With r2SCAN+rVV10, we obtain for a surface O atom (bonded to 2 La, and to C of the adsorbate; accepting an H bond from O; level with the adsorbate-free surface's top heavy atom) beside intact adsorbed hexafluoroacetylacetone (enol) on (0001)-oriented hexagonal La2O3 with a hydroxylated surface carrying 10.0 OH sites per nm² (coverage 0.83 per nm²) (remark: one of several forms of this termination; the surface is metastable, as it has a lower form; a bond of the surface opens) a d_min(O–La) of 2.59 angstrom, a max. O-La bond distance of 2.64 angstrom, a length of the O-C bond to the adsorbed species of 1.38 angstrom and a H···A distance as acceptor A in O–H···A of 1.66 angstrom.